DFT results

## dissociation of cyclic CH(SiH)CHCHCHCH* into (Cp)* + SiH* on Ni/Si-terminated NiSi(111)
harmonic transition-state theory on rev-vdW-DF2 results
remark: this method missed its lab check on barriers
log₁₀ of the forward rate constant kf (s⁻¹) at 200 °C: 8.6
log₁₀ of the forward rate constant kf (s⁻¹) at 300 °C: 9.6
log₁₀ of the forward rate constant kf (s⁻¹) at 400 °C: 10.3
log10 of the reverse rate constant in s⁻¹ at 300 °C, per site at unit coverages: 0.9

## the reaction Ti(C2H5)Br3* → TiBr3* + C2H5* on Al-terminated γ-TiAl(110)
harmonic transition-state theory on rev-vdW-DF2 results
remark: this method missed its lab check on barriers
log₁₀ of the forward rate constant kf (s⁻¹) at 200 °C: 6.8
log₁₀ of the forward rate constant kf (s⁻¹) at 300 °C: 8.0
log₁₀ of the forward rate constant kf (s⁻¹) at 400 °C: 8.9
log10 of the reverse rate constant in s⁻¹ at 300 °C, per site at unit coverages: 8.9

## elementary step Rh(CF3C(O)CC(CF3)O)(ads) → Rh(ads) + CF3C(O)CC(CF3)O(ads) on the Rh(211) surface
harmonic transition-state theory on r2SCAN+rVV10//rev-vdW-DF2 results
remark: the same calculation in rev-vdW-DF2 missed its lab check on barriers; an earlier saddle may be higher; the slab's lower magnetic state isn't used
log₁₀ of the forward rate constant kf (s⁻¹) at 200 °C: 7.5
log₁₀ of the forward rate constant kf (s⁻¹) at 300 °C: 8.4
log₁₀ of the forward rate constant kf (s⁻¹) at 400 °C: 9.1
log10 of the reverse rate constant in s⁻¹ at 300 °C, per site at unit coverages: 9.7

## CH2CHC(ads) → CHCHC(ads) + H(ads) on Si-terminated TaSi2(10-12)
harmonic transition-state theory on r2SCAN+rVV10//rev-vdW-DF2 results
remark: the same calculation in rev-vdW-DF2 missed its lab check on barriers; the surface itself rearranges
log₁₀ of the forward rate constant kf (s⁻¹) at 200 °C: 6.8
log₁₀ of the forward rate constant kf (s⁻¹) at 300 °C: 7.9
log₁₀ of the forward rate constant kf (s⁻¹) at 400 °C: 8.6
log10 of the reverse rate constant in s⁻¹ at 300 °C, per site at unit coverages: 3.9

## elementary step SiH3OH* + * → SiH2OH* + H* on Mo(110)
harmonic transition-state theory on optB88-vdW//rev-vdW-DF2 results
remark: the same calculation in rev-vdW-DF2 missed its lab check on barriers; it probably has a faster way to split
log₁₀ of the forward rate constant kf (s⁻¹) at 200 °C: 11.2
log₁₀ of the forward rate constant kf (s⁻¹) at 300 °C: 11.4
log₁₀ of the forward rate constant kf (s⁻¹) at 400 °C: 11.5
log10 of the reverse rate constant in s⁻¹ at 300 °C, per site at unit coverages: 8.1
reactive sticking coefficient at 300 °C (log10): 0.0

## CH3CN* + O* -> CH2CN* + OH* on Ni (111)
harmonic transition-state theory on rev-vdW-DF2 results
remark: this method missed its lab check on barriers
log10(kf/s⁻¹) at 200 °C, per site at unit coverages: 0.1
log10(kf/s⁻¹) at 300 °C, per site at unit coverages: 2.3
log10(kf/s⁻¹) at 400 °C, per site at unit coverages: 3.8
log10 of the reverse rate constant in s⁻¹ at 300 °C, per site at unit coverages: 6.6

## the reaction HMe-amd* → Me-amd* + H* on Si-terminated IrSi(011) (axes b < a < c), HMe-amd: N,N'-dimethylacetamidine, Me-amd: N,N'-dimethylacetamidinate
harmonic transition-state theory on RPBE//rev-vdW-DF2 results
log₁₀ of the forward rate constant kf (s⁻¹) at 200 °C: 6.0
log₁₀ of the forward rate constant kf (s⁻¹) at 300 °C: 7.3
log₁₀ of the forward rate constant kf (s⁻¹) at 400 °C: 8.1
log10 of the reverse rate constant in s⁻¹ at 300 °C, per site at unit coverages: 5.9
reactive sticking coefficient at 300 °C (log10): -1.3

## the reaction CH3C(CH2)OH* → CH3C(CH)OH* + H* on Ir(111)
harmonic transition-state theory on r2SCAN+rVV10//rev-vdW-DF2 results
remark: the same calculation in rev-vdW-DF2 missed its lab check on barriers
log₁₀ of the forward rate constant kf (s⁻¹) at 200 °C: 9.2
log₁₀ of the forward rate constant kf (s⁻¹) at 300 °C: 10.0
log₁₀ of the forward rate constant kf (s⁻¹) at 400 °C: 10.5
log10 of the reverse rate constant in s⁻¹ at 300 °C, per site at unit coverages: 6.9
reactive sticking coefficient at 300 °C (log10): 0.0

## CH3C(C)CCH3(a) → CH3C(C)CCH2(a) + H(a) on the (110) face of CsCl-prototype RuSi terminated by both Ru and Si
harmonic transition-state theory on RPBE//rev-vdW-DF2 results
log₁₀ of the forward rate constant kf (s⁻¹) at 200 °C: 3.9
log₁₀ of the forward rate constant kf (s⁻¹) at 300 °C: 5.4
log₁₀ of the forward rate constant kf (s⁻¹) at 400 °C: 6.5
log10 of the reverse rate constant in s⁻¹ at 300 °C, per site at unit coverages: 9.1

## reaction Mo((CH3)3CN)2* → Mo(CH3C(CH2)(CH3)N)((CH3)3CN)* + H* on Si-terminated hexagonal MoSi2(10-11)
harmonic transition-state theory on RPBE//rev-vdW-DF2 results
log₁₀ of the forward rate constant kf (s⁻¹) at 200 °C: -0.9
log₁₀ of the forward rate constant kf (s⁻¹) at 300 °C: 1.6
log₁₀ of the forward rate constant kf (s⁻¹) at 400 °C: 3.3
log10 of the reverse rate constant in s⁻¹ at 300 °C, per site at unit coverages: 1.9

## the reaction Co(tmeda)* → Co(CH3N(CH2)CH2CH2N(CH3)CH3)* + H* on Al/Co-terminated CoAl(110), tmeda: tetramethylethylenediamine
harmonic transition-state theory on optB88-vdW//rev-vdW-DF2 results
remark: the same calculation in rev-vdW-DF2 missed its lab check on barriers; the program warned about an electronic state
log₁₀ of the forward rate constant kf (s⁻¹) at 200 °C: 3.3
log₁₀ of the forward rate constant kf (s⁻¹) at 300 °C: 4.9
log₁₀ of the forward rate constant kf (s⁻¹) at 400 °C: 6.1
log10 of the reverse rate constant in s⁻¹ at 300 °C, per site at unit coverages: 5.3

## *Ta(CH3O)5 → *Ta(CH3O)4 + *CH3O on the Al-terminated (110) facet of Al3Ta
harmonic transition-state theory on optB88-vdW//rev-vdW-DF2 results
remark: the same calculation in rev-vdW-DF2 missed its lab check on barriers; no saddle, as the path falls straight to the products
log₁₀ of the forward rate constant kf (s⁻¹) at 200 °C: 7.0
log₁₀ of the forward rate constant kf (s⁻¹) at 300 °C: 7.8
log₁₀ of the forward rate constant kf (s⁻¹) at 400 °C: 8.3
log10 of the reverse rate constant in s⁻¹ at 300 °C, per site at unit coverages: 6.8
reactive sticking coefficient at 300 °C (log10): 0.0

## WCl6* + SiCl3* → WCl5* + SiCl4* on tetragonal WSi2(112) (Si termination)
harmonic transition-state theory on rev-vdW-DF2 results
remark: this method missed its lab check on barriers; a lower path, on which other bonds change too, may exist; a much lower path may exist; DFT didn't follow the whole path; further bonds break past the saddle
log10(kf/s⁻¹) at 200 °C, per site at unit coverages: -11.8
log10(kf/s⁻¹) at 300 °C, per site at unit coverages: -7.6
log10(kf/s⁻¹) at 400 °C, per site at unit coverages: -4.7
log10 of the reverse rate constant in s⁻¹ at 300 °C, per site at unit coverages: -7.8

## decomposition of adsorbed C5H5 to adsorbed cyclo[CCHCHCHCH] and adsorbed H over Co/Si-terminated CoSi2(110)
harmonic transition-state theory on RPBE//rev-vdW-DF2 results
log₁₀ of the forward rate constant kf (s⁻¹) at 200 °C: 0.5
log₁₀ of the forward rate constant kf (s⁻¹) at 300 °C: 2.8
log₁₀ of the forward rate constant kf (s⁻¹) at 400 °C: 4.5
log10 of the reverse rate constant in s⁻¹ at 300 °C, per site at unit coverages: 3.5

## the reaction Ru(C2H5)Cp(CO)2* → RuCp(CO)2* + C2H5* on Ru(0001) precovered with 7.5 NH per nm², 1.59 nm² cell
harmonic transition-state theory on RPBE//rev-vdW-DF2 results
remark: may be too fast, as any rise to the separated fragments isn't counted; the reactant is unbound in this method, so this means little
log₁₀ of the forward rate constant kf (s⁻¹) at 200 °C: 1.8
log₁₀ of the forward rate constant kf (s⁻¹) at 300 °C: 3.7
log₁₀ of the forward rate constant kf (s⁻¹) at 400 °C: 5.1

## decomposition of adsorbed Al(CH3CH(CH2)CH3)Cl to surface-bound Al(CH3CH(CH2)CH3) and an adsorbed chlorine atom on the Al/Rh-terminated (110) surface of RhAl
harmonic transition-state theory on r2SCAN+rVV10//rev-vdW-DF2 results
remark: the same calculation in rev-vdW-DF2 missed its lab check on barriers
log₁₀ of the forward rate constant kf (s⁻¹) at 200 °C: 11.9
log₁₀ of the forward rate constant kf (s⁻¹) at 300 °C: 12.0
log₁₀ of the forward rate constant kf (s⁻¹) at 400 °C: 12.1
log10 of the reverse rate constant in s⁻¹ at 300 °C, per site at unit coverages: 10.9